Calculated properties

compound & system & theory & remark & areal density of contacts from the film's Sc to the electrode's Mo [per nm²] & shortest length of contacts from the film's Sc to the electrode's Mo [Å] & mean length of contacts from the film's Sc to the electrode's Mo [Å] \\
\hline
short-circuited Mo(110)/wurtzite Al$_{0.67}$Sc$_{0.33}$N(0001)/Mo(110) capacitor & 8 cation planes thick, ordered alloy with zigzag chains of the rarer cation, at -1% biaxial strain, bcc Mo strained to fit the film, abrupt single-domain model, at the interface that the polarization points toward & r²SCAN+rVV10 & not checked against measurements; the electrode is strained by up to 5.3%; the film reconstructed here & 17.2 & 2.72 & 3.40 \\